Calculated properties

Mn₂Fe₁₀Pt₂CoNi [Imm2] / PET-OMat-S (machine-learned potential) / arithmetic mean of the Voigt and Reuss shear moduli: 67.81 GPa / Young's modulus (Voigt–Reuss–Hill average): 175.6 GPa / maximum zone-centre vibrational frequency of the computational cell: 283.1 cm⁻¹ / alloy formation enthalpy from the Amm2 parent compounds MnFe₅PtCo and MnFe₅PtNi: 0.157 meV per atom / Hill-averaged Poisson ratio: 0.295 / longitudinal sound speed in the polycrystalline material: 4.876 km/s
Sn₆Si₃Ge [Imm2] / PET-OMAD-S (machine-learned potential) / arithmetic mean of the Voigt and Reuss shear moduli: 21.24 GPa / Young's modulus (Voigt–Reuss–Hill average): 56.07 GPa / maximum zone-centre vibrational frequency of the computational cell: 389.2 cm⁻¹ / alloy formation enthalpy from the Imma parent compounds Sn₃Si₂ and Sn₃Ge₂: 1.678 meV per atom / Hill-averaged Poisson ratio: 0.320 / empirically estimated Vickers hardness: 3.207 GPa
AgAlSTe [Cc] / HSE06 / arithmetic mean of the Voigt and Reuss shear moduli: 19.68 GPa / Young's modulus (Voigt–Reuss–Hill average): 52.51 GPa / Hill-averaged Poisson ratio: 0.334 / longitudinal sound speed in the polycrystalline material: 4.071 km/s / vt (polycrystal): 2.034 km/s / Debye characteristic temperature from elastic data: 230.2 K
Ti₃NbSi₂ [Fmm2] / PET-OMat-S (machine-learned potential) / arithmetic mean of the Voigt and Reuss shear moduli: 93.49 GPa / Young's modulus (Voigt–Reuss–Hill average): 232.8 GPa / maximum zone-centre vibrational frequency of the computational cell: 428.7 cm⁻¹ / alloy formation enthalpy from the I4/mcm parent compounds Ti₂Si and Nb₂Si: -9.029 meV per atom / Hill-averaged Poisson ratio: 0.245 / longitudinal sound speed in the polycrystalline material: 7.355 km/s
Mg₂TaN₃ [C2/m] / PET-MAD-S 1.6 (machine-learned potential) / arithmetic mean of the Voigt and Reuss shear moduli: 146.3 GPa / Young's modulus (Voigt–Reuss–Hill average): 348.7 GPa / Hill-averaged Poisson ratio: 0.192 / longitudinal sound speed in the polycrystalline material: 7.287 km/s / vt (polycrystal): 4.499 km/s / Debye characteristic temperature from elastic data: 676.9 K
YTiF₆ [Fm3̄m] / SevenNet-0 (machine-learned potential) / arithmetic mean of the Voigt and Reuss shear moduli: 28.00 GPa / Young's modulus (Voigt–Reuss–Hill average): 75.10 GPa / elastic tensor component C11: 195.1 GPa / elastic tensor component C12: 20.66 GPa / elastic tensor component C44: 9.82 GPa / Hill-averaged Poisson ratio: 0.341
Ru5Rh3Co4 [P3m1] / MACE-MPA-0 (machine-learned potential) / arithmetic mean of the Voigt and Reuss shear moduli: 141.1 GPa / Young's modulus (Voigt–Reuss–Hill average): 360.3 GPa / elastic tensor component C11: 510.5 GPa / elastic tensor component C12: 178.5 GPa / elastic tensor component C13: 148.6 GPa / elastic tensor component C33: 453.4 GPa
Cs₂MgSn [Cmcm] / PET-OMat-S (machine-learned potential) / arithmetic mean of the Voigt and Reuss shear moduli: 4.49 GPa / Young's modulus (Voigt–Reuss–Hill average): 11.73 GPa / maximum zone-centre vibrational frequency of the computational cell: 278.9 cm⁻¹ / Hill-averaged Poisson ratio: 0.306 / longitudinal sound speed in the polycrystalline material: 2.148 km/s / vt (polycrystal): 1.135 km/s